DFT results

Compound  Symmetry  Functional  Result
orthorhombic VRh5 intermetallic  Cmmm  DFT (r2SCAN)  g(EF) 0.71 per eV per atom
monoclinic Dy2Co3Ge5 (dysprosium cobalt germanide)  C2/c  DFT (r2SCAN)  Bader partial charge averaged over Dy sites 1.60 e; Bader partial charge averaged over Co sites -0.40 e; Bader partial charge averaged over Ge sites -0.40 e